Simulation summary

PET-OMat-S (machine-learned potential) predicts that intermetallic MgAuZn$_2$ [Fm$\bar{3}$m, no. 225] has a formation enthalpy of -0.23 eV per atom.
r²SCAN gives SnZrO3 [Pm-3m] a formation enthalpy of -2.52 eV per atom.
MACE-MPA-0 (machine-learned potential) gives Li$_2$NbO$_7$SrTa [P4/mmm, no. 123] a formation enthalpy of -2.86 eV per atom.
PBE predicts that In3PAsSb [P3m1] has a formation enthalpy of -0.17 eV per atom.
PBE predicts that Ag$_2$KPS$_4$ [I$\bar{4}$2m, no. 121] has a formation enthalpy of -0.48 eV per atom.
PBE gives CSi$_5$Sn$_2$ [Cmm2, no. 35] a formation enthalpy of 0.35 eV per atom.
PBE gives the tin zinc telluride Sn$_2$ZnTe$_3$ [P$\bar{3}$m1, no. 164] a formation enthalpy of -0.23 eV per atom.
PET-OMat-S (machine-learned potential) predicts that KLaTi2Se6 [P4/mmm] has a formation enthalpy of -1.21 eV per atom.